Computed values

* Pt3 Sc2 Si2 in Pbam, (010) facet, 4.3 Å thin film: PBEsol work function 3.9 eV
* Ta1 Te2 in P63/mmc, freestanding sheet, 2 ML: PBE work function 5.0 eV
* O2 Ru1 in P42/mnm, (001) facet, 6.2 Å thin film: r²SCAN+rVV10 work function 4.6 eV [experimental value: O2 Ru1 (P42/mnm): work function 4.95 eV (uniformly oxidised above 600 C)]
* Hf1 S2, neutral S vacancy in a sheet, periodic cell with 36 atoms: PBE work function 4.9 eV
* L12 Ni3Fe in Pm-3m, (111) surface, 4.1 Å film: PBE work function 5.0 eV
* Al4 Cu1 Ir1 in I422, (100) facet, 12.2 Å thin film: PBE work function 4.2 eV
* Pd1 Si2 Ti1 in Pmc21, (010) facet, 9.5 Å thin film: PBEsol work function 4.7 eV
* bct In, (001) facet, 13.5 Å thin film: PBEsol work function 4.1 eV [experimental value: In (I4/mmm): work function 4.09 eV (polycrystal, photoelectric effect)]
* MoSTe in P63mc, sheet, 5 layers: HSE06 (remark: doubtful) work function 3.2 eV
* Ge2 Sb1 V1 in R3m, (11-20) facet, 3.6 Å thin film: PBEsol work function 4.6 eV
* Al1 Zr1 in P-6m2, (11-20) facet, 7.7 Å thin film: PBE work function 3.1 eV
* Ge1 Pd2 Si1 in Pmn21, (100) facet, 5.2 Å thin film: PBE work function 4.5 eV